Simulation summary

PBEsol with the coupling to phonons predicts that cubic ScMgRu₂ in Fm-3m, #225 has an electronic specific heat coefficient γ of 13.26 mJ/(mol K²).
PBEsol with the coupling to phonons gives cubic LuRhH₃ in Pm-3m, #221 an electronic specific heat coefficient γ of 5.69 mJ/(mol K²).
PBEsol with the coupling to phonons gives tetragonal RbCaAg₂Te₄ in I4mm, #107 an electronic specific heat coefficient γ of 7.08 mJ/(mol K²).
PBEsol with the coupling to phonons gives hexagonal LiZnGa in P-6m2, #187 an electronic specific heat coefficient γ of 2.51 mJ/(mol K²).